Computed values

We ran r2SCAN+rVV10 on a C atom (bonded to H and 2 C, and to Ga of the surface) of intact adsorbed MgCp2 on InGaZnO4 (amorphous, bare surface) (adsorbed at a surface density of 0.86 × 10¹⁴ per cm²) (remark: one small patch, and a learned potential made the glass; partly dissociated, with a bond stretched by over 18%; at best metastable, as a reacted form is lower) and found that its length of the C–H bond is 1.08 Å, its smallest bond length d(C–C) is 1.42 Å, its upper end of the C–C bond-length range is 1.44 Å, its C–Ga(surf) bond length is 2.28 Å and its vertical position with respect to the top non-H surface atom prior to adsorption is 1.1 Å.